Computed values

V_O near the HfO2/Ge(001) interface, 1.2 Å into the amorphous HfO2 from interface 1, the upper (001) face of Ge against HfO2, total charge +1, reaction: H in the O vacancy → the vacancy + H on a nearby anion by DFT (r2SCAN) (remark: one path at one site in one model; the products have a lower arrangement; only H's modes are counted; not checked against measurements) → zero-point vibrational energy (ZPVE) correction to the forward barrier height, with H -0.089 eV, zero-point correction to the forward migration or reaction barrier for ²H -0.063 eV, ΔE_ZPE,rev (H) -0.160 eV, change in reverse barrier height due to zero-point energy, D case -0.113 eV, ZPE correction to ΔE_rxn with ordinary hydrogen (protium) 0.071 eV, ZPE correction to the reaction energy (D) 0.050 eV
monoclinic hafnia, Cu(i)–S(O) complex, lowest-energy configuration for each charge state by hybrid DFT (HSE06) (remark: not checked against measurements) → defect relaxation volume in charge state +2 at EF = E_VBM 12.3 Å^3, defect relaxation volume in charge state +2 at EF = E_CBM 12.4 Å^3
ZrO2 (Pca2₁) doped with Sn at 6.25% of the cation sublattice, (001) layer biaxially strained by 0%, one Zr30Sn2O64 quasirandom cell, no configurational averaging by DFT (PBEsol) (remark: not checked against measurements) → cell length a 5.263 Å, unit-cell dimension along the b axis 5.048 Å, cell length c 5.074 Å
MgZn3Se4 in P-43m, Au on Zn's site, an ordered alloy by DFT (r2SCAN) → number of unpaired electrons in the 0 charge state 1, number of unpaired electrons in the -1 charge state 0.0